Computed values

At the DFT-PBEsol level, ordered Sn0.375Ge0.625 [P-43m] shows a lowest q = 0 optical phonon frequency ν_opt (minus sign if imaginary) of 50.10 cm-1.

At the DFT-PBEsol level, ordered Zn0.25Hg0.75Se [P-43m] shows a max. Γ phonon freq. (computed cell) of 196.1 cm-1 and an alloy formation enthalpy from the F-43m parent compounds ZnSe and HgSe of 10.93 meV per atom.

At the r2SCAN-L level, Zr2O [P-31m] shows a density of states within about 0.2 eV of the Fermi energy of 0.422 states/eV per atom.

According to rVV10, TiMoS3Se [P3m1] (+0.75% uniaxial strain along [11-20]) (remark: without LO-TO splitting) has a highest optical phonon frequency at Γ of 395 cm-1.

At the PET-MAD-S 1.6 (machine-learned potential) level, LaYO3 (lanthanum yttriate) [P21/m] shows a ΔE relative to Pnma of 82.40 meV per atom.

At the PET-OMat-S+D3(BJ) (machine-learned potential) level, La4Pt4IBr3 [Cm] shows an arithmetic mean of the Voigt and Reuss shear moduli of 10.83 GPa, a Young's modulus (Voigt–Reuss–Hill average) of 28.88 GPa, a max. Γ phonon freq. (computed cell) of 173.2 cm-1, an alloy formation enthalpy from the P-3m1 parent compounds LaPtI and LaPtBr of 1.829 meV per atom and a polycrystalline Poisson's ratio ν (Hill average) of 0.333.

According to DFT (LDA), WAu [Cmme] has a density of states within about 0.2 eV of the Fermi energy of 0.596 states/eV per atom and a mean Fermi velocity ⟨v_F⟩ of 5.118 10⁵ m/s.

According to MS0, BaWO3 [Pm-3m] has a density of states within about 0.4 eV of the Fermi energy of 0.346 states/eV per atom.